Computed values

Compound  Symmetry  System  Functional  Remark  Result
an isolated pair of neutral Kr and W atoms  -  lowest electronic state found, the interaction energy over the bare nuclei's repulsion  scalar-relativistic r²SCAN  not checked against measurements; lacks spin-orbit coupling, which matters here  screening function Φ(R = 1.1 Å) 0.00413; screening function Φ(R = 1.2 Å) 0.00297; screening function Φ(R = 1.3 Å) 0.00216; screening function Φ(R = 1.4 Å) 0.00157; screening function Φ(R = 1.5 Å) 0.00113; screening function Φ(R = 1.6 Å) 0.000810
(111) face of bare iridium  -  ordered monolayer of the phosphonic acid C12H27O3P (R-PO(OH)2 → RPO3H* + ½ H2, R = dodecyl), areal density 5.24 nm⁻², 1-molecule supercell  rev-vdW-DF2  this kind of calculation missed its lab check  ML thickness (top atom of uncoated substrate to top atom of film, leaving out H) 18.3 Å
a-Al<sub>2</sub>O<sub>3</sub> (7.2 OH/nm²)  -  reaction CF3COOH → C2O2F3* + H*, supercell area 1.11 nm², p<sub>gas</sub> = 10 Pa  transition-state theory on r²SCAN+rVV10  this method missed its lab check on sticking probabilities; no saddle was found; one patch of a glass that a learned potential made; the product can fall back, so it assumes a further step that takes 1 s; the slab has a lower form  log10 of the net rate per site in s⁻¹ at 150 °C, ignoring competing reactions 4.4; log10 of the net rate per site in s⁻¹ at 250 °C, ignoring competing reactions 2.3; log10 of the net rate per site in s⁻¹ at 350 °C, ignoring competing reactions -0.4; log10 of the net rate per site in s⁻¹ at 450 °C, ignoring competing reactions -2.3
gaseous HfCp2(NH2)⁺  -  singlet, cation of: amidobis(cyclopentadienyl)hafnium  ωB97X-D3(BJ)  -  minimum center–ligand bond length r(Hf–C) 2.458 Å; maximum centre-to-ligand Hf–C distance 2.480 Å; hafnium–nitrogen distance 2.017 Å; angle at Hf between the Cp ring centers 139 deg; Cp(centroid)–Hf–N 110 deg
a-In-Zn-O (cation ratio In:Zn = 1:3)  -  O atom (neighbours Zn at 1.91 Å (which has 3 O), Zn at 2.01 Å (4 O), Zn at 2.08 Å (4 O), Zn at 2.11 Å (4 O), Zn at 2.47 Å (5 O)), defect-free, melt-quenched sample 3  r²SCAN ΔSCF  not checked against measurements; a learned potential made the glass  O 1s BE shift vs. mean O BE of the defect-free film 0.00 eV
gas-phase allyl/hydride exchange Ni(C3H5)Cp + AlH(CH<sub>3</sub>)<sub>2</sub> → Ni(H)Cp + Al(CH<sub>2</sub>CHCH<sub>2</sub>)(CH<sub>3</sub>)<sub>2</sub>  -  -  PW6B95-D3(BJ)//ωB97X-D3(BJ)  not checked against measurements; spin-contaminated  ΔH<sub>TS</sub> (298 K, singlet, step 1 of 2, vs. separated reactants) -0.6 kJ/mol
perovskite BaTiO3 with 1 Ba vacancy and 1 O vacancy in 8 formula units  -  lowest arrangement found, stress-free, space group Cm, pseudocubic axes a ≤ b ≤ c  LDA  not checked against measurements; the cell is polar, so this may be a frozen ferroelectric's response; includes local shifts around the defects  ionic contribution to the polarization based on formal charges 16.4 μC/cm2
MoOCl<sub>4</sub> adsorbate on the unpassivated Ta-terminated θ-TaN(0001) surface  -  coverage 1.12 per nm², reacted: split into MoCl2 (on Ta), O (on Ta) and 2 × Cl (on Ta), 1 Mo-O and 2 Mo-Cl bonds opened  r²SCAN+rVV10  the surface is metastable, as it has a lower form  shortest Mo-Ta bond length between adsorbate and surface 2.46 Å; shortest Cl-Ta bond length between adsorbate and surface 2.48 Å; shortest O-Ta bond length between adsorbate and surface 2.08 Å
Al3Sc  Pm-3m  free-standing 0.61 nm diameter [111] nanowire, 12 atoms per repeat, as Al9Sc3, 300 K, current along the wire  r²SCAN  not checked against measurements; magnetic here, unlike the bulk, perhaps spuriously; functionals differ widely on its moments; another spin state competes  ballistic conductance for a Fermi level shift of -0.2 eV 2.75 G₀; ballistic conductance for a Fermi level shift of -0.1 eV 2.30 G₀; ballistic conductance for a Fermi level shift of +0.1 eV 1.56 G₀; ballistic conductance for a Fermi level shift of +0.2 eV 2.40 G₀
single Ru atom on unsupported pristine single-layer graphene at 2% equibiaxial tensile strain  -  adsorbed state, relaxed  r²SCAN+rVV10  this method missed its lab check  distance from the sheet's mid-plane 1.70 Å
GeH<sub>4</sub> on clean Si<sub>0.5</sub>Ge<sub>0.5</sub>(100), p(2×2) reconstruction with asymmetric (buckled) dimers  -  molecular adsorption, coverage 0.82 nm⁻²  rev-vdW-DF2//r²SCAN+rVV10  the same calculation in r2SCAN+rVV10 missed its lab check; one random arrangement of the alloy  adsorption energy (negative if bound) -0.38 eV
half-Heusler ZnNiSb  -  r²SCAN geometry  GGA-PBEsol  -  average carrier speed at the Fermi level 8.88 ×10⁵ m/s
Cu(In) Σ11 (113)/[1-10] symmetric tilt grain boundary, fcc Cu host with In at the boundary  -  most compressed Cu substitutional site, solute coverage 1/0.85 nm⁻²  r²SCAN  this method missed its lab check  E<sub>seg</sub> relative to a substitutional site in bulk Cu (negative if bound) 0.01 eV
N on O's site in amorphous In-Ga-Zn oxide (In:Ga:Zn = 4:1:1)  -  at an O site originally bonded to In at 2.08 Å, In at 2.12 Å, In at 2.13 Å, Fermi level at the conduction band minimum, against ½N2 and ½O2  HSE  a learned potential made the glass; not checked against measurements, and a related check on crystals missed; one site in one model  E<sub>form</sub>, charge state +1 5.04 eV; E<sub>form</sub>, charge state -1 4.87 eV
dissociative electron attachment to gas-phase SiFClI yielding SiClI⁻ + F  -  -  CCSD(T)//ωB97X-D3(BJ)  not checked against measurements  thermochemical threshold at 0 K 3.16 eV
Cu2O  Pn-3m  Mo on Cu's site  r²SCAN  this charge state isn't settled  net atomic charge of Mo from Bader analysis, defect charge state +2 1.21 e
amorphous multicomponent oxide with In, Ga and Zn cations in a mole ratio of 2:1:1  -  O atom (bonded to 1 Ga and 2 Zn; to 1 Ga and 3 Zn without the defect; 2.71 Å from the defect) at an O vacancy holding one H (charge +1; as H on metal; the missing O was bonded to 1 Ga and 2 Zn; nearest metals Ga at 1.9 Å, Zn at 2.0 Å, Zn at 2.8 Å, Zn at 3.0 Å and Zn at 3.3 Å)  r²SCAN  such values missed their lab check; a learned potential made the glass  electric quadrupole coupling constant C_Q of the O-17 nucleus 5.55 MHz; EFG asymmetry parameter η 0.40
Si-I  -  gold-carbon pair (Au<sub>Si</sub>–C<sub>Si</sub>), charge state 0, Cs symmetry, close to C3v  PBEsol at r²SCAN's lattice  -  ⟨d(C–Si)⟩ (defect C, 3 neighbors, 64-site cell, 1 k-point) 1.942 Å
isolated neutral H–Pb diatomic system  -  lowest-energy state found, with respect to the isolated atoms  scalar-relativistic CCSD(T)  not checked against measurements; lacks spin-orbit coupling, which matters here  interaction energy at a separation of 0.45 Å 199.4 eV; interaction energy at a separation of 0.5 Å 146.9 eV; interaction energy at a separation of 0.6 Å 83.41 eV; interaction energy at a separation of 0.7 Å 49.72 eV; interaction energy at a separation of 0.8 Å 30.52 eV; interaction energy at a separation of 0.9 Å 18.68 eV
a-Ga-Zn-O (cation ratio Ga:Zn = 2:1)  -  O atom (neighbours Ga at 1.84 Å (which has 4 O), Ga at 1.89 Å (3 O), Ga at 2.06 Å (5 O); 2.91 Å from the defect) at an O vacancy (charge +1; the missing O was bonded to 2 Ga and 1 Zn; nearest metals Zn at 1.6 Å, Ga at 1.7 Å, Ga at 2.7 Å, Ga at 3.2 Å and Ga at 3.5 Å)  LAK on r²SCAN geometries  a learned potential made the glass; this form is never the stable one in HSE06  site-projected s spin magnetisation (PAW sphere) 0.004 electrons; p-electron spin moment of the atom within its PAW sphere 0.088 electrons
m-HfO<sub>2</sub>  -  osmium at the hafnium position, total magnetic moment 3 μB for q = +1 and 2 μB for q = 0  r²SCAN  this method missed its lab check  charge-state transition level (0/+) referenced to the VBM 2.09 eV; charge-state transition level (0/+) under the CBM 2.49 eV
polar dissociation of an isolated RuCl(CO)<sub>4</sub> molecule to RuCl(CO)<sub>3</sub>⁻ and CO⁺ by electron impact  -  -  B2GP-PLYP-D3(BJ)//ωB97X-D3(BJ)  not checked against measurements  thermochemical threshold at 0 K 11.97 eV
bare molybdenum(110)  -  reaction Hf(NMe2)4 → C8H23HfN4* + H* (by C-H scission; Hf(NMe2)4 = tetrakis(dimethylamido)hafnium) at a full inhibitor layer of acetic acid (bound by AcOH → C2H3O* + O* + ½ H2; 3.9 per nm²), supercell area 1.54 nm², p<sub>gas</sub> = 10 Pa  transition-state theory on r²SCAN+rVV10  not checked against measurements; a product has no bond to the surface, and might desorb; assumes that the H is carried off; with estimated vibrations  log10 of the net rate per site in s⁻¹ at 150 °C, ignoring competing reactions -4.3; log10 of the net rate per site in s⁻¹ at 250 °C, ignoring competing reactions -4.7; log10 of the net rate per site in s⁻¹ at 350 °C, ignoring competing reactions -4.9
diamond-cubic Ge  -  arsenic interstitial, lowest-energy structure on the migration pathway  HSE  a rival form or path lies close; the same calculation in r2SCAN missed its lab check  defect relaxation volume for q = 0 28.1 Å³